Simulation summary

| compound | symmetry | system | experiment | method | remark | result |
|---|---|---|---|---|---|---|
| CH4N2Se | Pmc2_1, #26 | - | - | B3PW91 | - | calculated energy band gap 4.41 eV |
| Mn2Ga3 | P4/m | spins ferromagnetic | - | DFT (r2SCAN) | - | mean density of states in a window of roughly ±0.4 eV centred on EF 0.446 states/eV per atom; spin polarization around the Fermi energy -15.63 %; maximum local spin moment 3.312 μB |
| CdSn2Se2Te | Fmmm | - | - | DFT (PBEsol) | - | mass per unit volume 6.616 g/cm^3; mean NN distance 2.951 Å; cell length a 5.922 Å; lattice parameter b 5.938 Å; length of lattice vector c 18.14 Å; average Cd-site bond length (6 nearest neighbors) 2.984 Å |
| SnSi3 | P-4m2 | - | - | DFT (PBEsol) | - | bulk modulus 76 GPa |
| Ti2Ru3Ni2Al3 | P4mm, #99 | - | - | PET-OMat-S (machine-learned potential) | - | average volume per atom 13.5 Å³/atom |
| Ga3AsSeS2 | Cm, #8 | - | - | DFT (r2SCAN) | doubtful: it includes the strain energy of another functional's geometry | E_f -0.12 eV per atom |
| PdAu | Imma | - | - | MACE-MPA-0 (machine-learned potential) | - | average volume per atom 16.7 Å³/atom |
| SrLaCu2Ge12 | I4/mmm, #139 | +1% (100) biaxial strain | - | DFT (PBEsol) | - | average volume per atom 20.1 Å³/atom |
| TlSe-type InGaTe2 | I4/mcm | +1% uniaxial strain along [100] | - | TM | - | E_strain 0.256 meV atom⁻¹; uniaxial normal stress (compression negative) 0.286 GPa |
| Ru4Ni5 | I4/mmm, #139 | in the Ru4Ir5 lattice | - | r2SCAN+rVV10 | - | net magnetization 0.57 μB per atom |
| WAs | Cmcm, #63 | - | - | DFT (LDA) | doubtful: it includes the strain energy of another functional's geometry | E_f 0.11 eV per atom |
| Au6In2Sb | C2/m, #12 | - | - | DFT (PBEsol) | without LO-TO splitting | highest optical phonon frequency at Γ 149 cm⁻¹ |
| HfOCl2 | R3m, #160 | at 0.5 GPa | - | HSE03 | - | calculated energy band gap 4.00 eV |
| WO3 (tungsten trioxide) | P2_1/c, #14 | - | WO3 (triclinic, P-1): density = 7.16 g/cm³ | DFT (r2SCAN) | - | cell length a 5.300 Å; length of lattice vector c 7.720 Å; mass per unit volume 7.228 g/cm^3; lattice parameter β (conventional cell) 91.48 degrees |
| ZrWCoSi2 | I-4m2, #119 | +1.5% (001) biaxial strain | - | DFT (r2SCAN) | - | mean density of states in a window of roughly ±0.2 eV centred on EF 0.622 states/eV per atom; spin polarization around the Fermi energy -18.94 %; maximum local spin moment 1.433 μB |
| 2H-CuAlO2 | P63/mmc | +1% biaxial strain in the (10-10) plane | - | AM05 | - | CBM effective mass 0.62 m₀ |
| BaFe4O7 | P6_3/m, #176 | - | - | r2SCAN+rVV10 | not the ground state | net magnetization 1.67 μB per atom |
| AgCN (silver cyanide) | R3m, #160 | -1% (11-20) biaxial strain | - | DFT (LDA) | doubtful: it relaxed to a cell whose proportions differ from the given one's by over 8% | calculated min. direct gap 2.678 eV |
| CsGdCdSe3 | Cmcm, #63 | - | - | DFT (r2SCAN) | - | net magnetization 1.17 μB per atom |
| In2TiF6 | P-3m1 | +2.4% uniaxial strain along [1-100] | - | DFT (PBEsol) | - | calculated min. direct gap 2.557 eV |
| Ca2PdAu3Ga2 | P3m1, #156 | - | - | DFT (r2SCAN) | - | average volume per atom 20.2 Å³/atom |
| NbW4 | I4/m | - | - | DFT (r2SCAN) | - | elastic tensor component C33 499.1 GPa; elastic tensor component C44 119.2 GPa; Poisson's ratio νH in the Hill approximation 0.299; speed of sound (longitudinal, polycrystalline) 5.239 km/s; transverse acoustic velocity vT in polycrystalline form 2.806 km/s; Debye temperature derived from elastic moduli 368.3 K |
| FeCoAl | P6_3/mmc, #194 | - | - | DFT (PBEsol) | - | mean density of states in a window of roughly ±0.2 eV centred on EF 0.854 states/eV per atom; spin polarization around the Fermi energy -42.64 %; maximum local spin moment 2.296 μB |
| Cr2AgS4 | Fd-3m, #227 | all spins aligned parallel | - | LDA (VWN) | - | net magnetization 0.72 μB per atom |